Sc5Bi [Cmmm, #65] / DFT-HSE06 (remark: doubtful: it includes the strain energy of another functional's geometry) / formation enthalpy -0.25 eV per atom
ZrTiV3Pt [R3m, #160] / vdW-DF-C09 / near-Fermi-level density of states (DOS, window half-width ≈ 0.2 eV) 0.879 states/eV per atom
VSn4S4Se6 [P3m1] / rev-vdW-DF2 / near-Fermi-level density of states (DOS, window half-width ≈ 0.4 eV) 0.315 states/eV per atom / spin polarization around the Fermi energy 56.59 % / maximum local spin moment 1.409 μ_B
CuC2N3 [Pnma], at 12 GPa / DFT-r2SCAN / volume per atom 9.9 Å³ per atom
V3NiN [Pm-3m, #221], in the V3PtN lattice / MACE-MPA-0 (machine-learned potential) / Hill shear modulus 81.96 GPa / isotropic Young's modulus in the Voigt–Reuss–Hill (VRH) scheme 214.8 GPa / C11 334.7 GPa / C12 115.7 GPa / C44 67.43 GPa / Poisson's ratio from the Hill-averaged bulk and shear moduli 0.310
MoNi7 [P-6m2, #187], -1% biaxial strain parallel to (0001) / DFT-PBEsol / near-Fermi-level density of states (DOS, window half-width ≈ 0.2 eV) 1.142 states/eV per atom / elastic strain energy 3.460 meV per atom / average in-plane stress (σ_xx + σ_yy)/2 (tensile > 0) -4.905 GPa
Hg7Ag2 [P-31m, #162] / BEEF-vdW (remark: doubtful: it relaxed to a cell whose proportions differ from the given one's by over 8%) / volume per atom 26.4 Å³ per atom
TaPd [P4/nmm, #129], -1% [100] uniaxial strain / DFT (LDA) / volume per atom 15.7 Å³ per atom
ordered BeS0.5Se0.5 [I-42d, #122] / GLLB-SC / hole effective mass (harmonic mean over directions) 0.617 mₑ
ZnGaSnBi3 [Imm2, #44] / PET-OMAD-S (machine-learned potential) / bulk modulus K 39 GPa
Hg2SiTe4 [I-42m] / SG4 / C13 20.75 GPa / C33 30.39 GPa / C44 19.28 GPa / Poisson's ratio from the Hill-averaged bulk and shear moduli 0.284 / longitudinal acoustic velocity (polycrystalline average) 2.450 km s⁻¹ / S-wave velocity of the polycrystalline material 1.345 km s⁻¹
CoPtO4 [I41md], spins alternating (001) planes / DFT-r2SCAN / volume per atom 9.8 Å³ per atom
NbV5 [Cmmm, #65], -1% biaxial strain parallel to (001) / DFT-HSE06 / near-Fermi-level density of states (DOS, window half-width ≈ 0.2 eV) 1.182 states/eV per atom / elastic strain energy 2.296 meV per atom / average in-plane stress (σ_xx + σ_yy)/2 (tensile > 0) -2.694 GPa
La4Cd4SiGe3 [C2, #5] / DFT-HSE06 / near-Fermi-level density of states (DOS, window half-width ≈ 0.4 eV) 0.404 states/eV per atom
LaRu2Zn2C [P4/mmm] / DFT-PBEsol / lowest Γ-point phonon frequency excluding acoustic modes (imaginary reported as negative) 115.6 cm^-1
GaS [R-3m, #166], +1.2% [11-20] uniaxial strain / TASK / hole effective mass (harmonic mean over directions) 0.595 mₑ